Crystal & Functional & d(Hf-O) to the leaving ligand in the reactant [Å] & sum of Wiberg-Mayer bond orders to the leaving ligand & Relaxed force constant of the bond that breaks [N/m] & Bader fragment charge of the leaving ligand before dissociation [e] & D$_{e}$ (frozen fragment geometries) [kJ/mol] \\
\hline
gas-phase reaction HfMe(OMe)3 → HfMe(OMe)2 + OMe & PBE0-D3(BJ) & 1.910 & 1.00 & 410 & -0.66 & 524 \\
gas-phase reaction Hf(OtBu)4 → Hf(OtBu)3 + OtBu & PBE0-D3(BJ) & 1.918 & 0.97 & 389 & -0.67 & 517 \\
the gas-phase reaction HfCl3(OSiMe3) → HfCl3 + OSiMe3 & PBE0-D3(BJ) & 1.871 & 1.14 & 471 & -0.57 & 608 \\
gas-phase reaction HfF(OMe)3 → HfF(OMe)2 + OMe & PBE0-D3(BJ) & 1.906 & 0.99 & 424 & -0.66 & 511 \\